r2SCAN+rVV10 gives the etch step (*Si)SiBr3 + Br(g) → *Si• + SiBr4(g) (Br• breaking the last Si-Si back bond; once the site has reacted with 2 HBr) on Si(111):H with one H per top Si (cell area 1.15 nm²) (remark: not checked against measurements; the path was followed in a higher electronic state) a ΔE_des of the gaseous product of 0.37 eV.
r2SCAN+rVV10 gives the etch step (*O)3SiF + HF(g) + HF(g) → (*O)2SiF2 + *OH + HF(g) (HF breaking the Si-O back bond, with a second HF as the proton's relay; once the site has reacted with 1 HF) on bare siloxane-reconstructed α-quartz SiO₂(0001) (in-plane cell area of 1.44 nm²) (remark: not checked against measurements; a better way to the gas may need less) a desorption energy E_des of the volatile product of 0.37 eV.